Calculations on La3PdSb2 in Pnma with DFT (r2SCAN) (remark: the magnetic order is undecided) yield a largest atomic moment of 0.19 μB, a magnetisation of 0.10 T, a size of the spin polarisation at Fermi level of 8 % and a lead of parallel spins over the best other order of 0.0 meV per magnetic atom.

Calculations on Ca7Ni12MoO32 in P1 with r2SCAN+U yield a bulk modulus of 137 GPa.

Calculations on a (10-10) slab of ScNi5 in P6/mmm with DFT (r2SCAN) (remark: on the ScNi side of (10−10), next to Ni and Sc) yield a barrier to splitting adsorbed H2O in r2SCAN of 0.26 eV, an energy of H2O's fragments side by side in r2SCAN of -2.67 eV and a transition-state energy for splitting H2O in r2SCAN of -0.633 eV.

With DFT (r2SCAN), we obtain for a (001) slab of Ni4Pb3Sn in Pmmn (remark: on (001), nearest to Ni and Pb) an energy of H2O's fragments side by side in r2SCAN of -0.09 eV.

With DFT (r2SCAN), we obtain for IrPt5 in P-3m1 a shear modulus of 75 GPa and a Young's modulus of 207 GPa.

Calculations on a (100) slab of Y12Cu5In in Immm with DFT-PBEsol yield a work function of 3.01 eV.

With r2SCAN+rVV10, we obtain for SrGaAsO in Cmcm a bulk modulus of 64 GPa.

Calculations on Ga7AlO12 in P-1 with DFT (r2SCAN) yield a bulk modulus of 185 GPa.

Calculations on a (310) slab of Zr3Ge2 in P4/mbm with DFT (r2SCAN) yield a work function of 3.78 eV.

Calculations on rubidium hexafluorohafnate(IV) (Rb2HfF6) in P-3m1 with G0W0 from r2SCAN, before the exciton yield a calculated band gap by G0W0, before the exciton of 11.91 eV.

With DFT (r2SCAN), we obtain for K2Cd2O3 in P21/c a bulk modulus of 54 GPa.

Calculations on TaVO4 in I41md with HSE06 (on a learned potential's structures, which DFT didn't relax again where its forces were small, with any size correction from that potential's own relaxations, and in HSE06's lattice) yield a migration barrier for interstitial H in all three directions, by HSE06 of 1.048 eV.

With DFT (r2SCAN), we obtain for Pt2BiSb in P-6m2 a volume of 22.0 Å³/atom.

With DFT (r2SCAN), we obtain for Ba3W2O9 in R-3m an electronic permittivity by r2SCAN of 4.49.

Calculations on Yb(NO3)3 in P21/c with hybrid DFT (HSE06) yield a calculated band gap of 3.97 eV.

Calculations on cotunnite hafnium dioxide in Pnma with DFT (r2SCAN) yield an electronic permittivity by r2SCAN of 5.32. Measurements on HfO2 (phase not stated) find an electronic permittivity of 4 (from refractive index squared).